Simulation summary

* Ca$_{2}$Ir$_{3}$CuGe$_{4}$ [P-4m2]: r2SCAN meta-GGA free-carrier plasma energy without interband screening 4.18 eV, minimum principal-axis bare plasma energy ħω_p,min 2.84 eV, lowest bulk plasmon energy 16.81 eV, LSPR quality factor −ε′/ε″ (λ = 633 nm) 1.1, solar absorptance of an opaque sample 34 %, fraction of daylight transmitted by a 10-nm-thick film 41 %
* BaPdP$_{2}$ [Amm2]: r2SCAN+rVV10 average volume per atom 24.5 A^3/atom
* Ti2Pd2In [P42/mnm]: r2SCAN meta-GGA DOS at E$_{F}$ 0.67 per eV per atom
* CaMn$_{2}$PN [Cmcm]: r2SCAN meta-GGA effective mass of electrons 1.10 m₀